Computed values

Ag2NiSn (P4/nmm) by PET-OMat-S (machine-learned potential) -> cell volume per atom 17.1 Å³/atom
Na₅LiSbAs (#160) by PET-OMat-S (machine-learned potential) -> cell volume per atom 26.5 Å³/atom